{"compound": "the reaction Mo(PhEt)2* → Mo(PhEt)* + PhEt* on Mo(110) precovered with 4.6 O per nm²", "system": "1.75 nm² cell, PhEt: ethylbenzene", "method": "harmonic transition-state theory on optB88-vdW//rev-vdW-DF2", "remark": "the same calculation in rev-vdW-DF2 missed its lab check on clean surfaces' barriers; the path may rise further; any barrier to entering the layer is left out; only an estimate, as no saddle converged; may be too fast, as any rise to the separated fragments isn't counted", "log10 of the reactive sticking probability at 300 °C, assuming no blocking by the layer": 0.0}